According to PBE0-D3(BJ) on r2SCAN+rVV10 geometries, one Ne atom in a-Si3N4 (at one cell's bottleneck, in a ring of 5 Si and 5 N atoms, centred 1.28 Å from the nearest atom of the undisturbed glass, closest contact Ne to Si 2.08 Å) (remark: not checked against measurements; a learned potential made the glass; bonds of the glass change) has a permeation barrier (highest point on the lowest-barrier path through the glass, relative to the free gas) of 4.51 eV and an overall diffusion barrier along the optimal minimum-energy path (MEP) through the glass, referenced to the lowest-energy site of 4.30 eV.

According to r2SCAN on r2SCAN+rVV10 geometries, one H2 molecule in glassy SiO2 of low density (at one cell's bottleneck, in a ring of 9 Si and 9 O atoms, centred 2.68 Å from the nearest atom of the undisturbed glass, closest contact H to O 2.52 Å) (remark: not checked against measurements; the glass is a bond-switching model; one of the path's saddles is unconfirmed, so the barrier may be too low) has a permeation barrier (highest point on the lowest-barrier path through the glass, relative to the free gas) of 0.05 eV and an overall diffusion barrier along the optimal minimum-energy path (MEP) through the glass, referenced to the lowest-energy site of 0.09 eV.

According to PBE0-D3(BJ) on r2SCAN+rVV10 geometries, one H2O molecule in Si40O40N18C10H14 model of amorphous SiOCN with 11 at.% hydrogen (remark: not checked against measurements; the glass is a bond-switching model; for the intact gas, which may also react with the glass; in some cells the top is approximate, as no saddle converged) has a median permeation activation energy EP (5 cells, maximum along the most favorable pathway through the glass, measured from the free gas) of 0.10 eV and a 5-cell median of the bottleneck energy on the easiest diffusion path through the glass, relative to the most stable site of 0.84 eV.

At the r2SCAN+rVV10 level, one HCl molecule in amorphous hydrogenated carbon (a-C:H) containing 36 at.% hydrogen (C96H54 model) (at one cell's bottleneck, in a ring of 17 C atoms, centred 1.51 Å from the nearest atom of the undisturbed glass, closest contact H to C 1.92 Å) (remark: not checked against measurements; the glass is a bond-switching model; for the intact gas, which may also react with the glass) shows a permeation barrier (highest point on the lowest-barrier path through the glass, relative to the free gas) of 2.46 eV, an overall diffusion barrier along the optimal minimum-energy path (MEP) through the glass, referenced to the lowest-energy site of 2.79 eV and a zero-point contribution to the permeation barrier of 0.07 eV.